Calculated properties

Formula & Method & Remark & Energy of reaction with all species adsorbed separately [eV] \\
\hline
the reaction CHNHCHC* → CCHNHC* + H* on Ni(111) & RPBE//rev-vdW-DF2 & not checked against measurements & -0.28 \\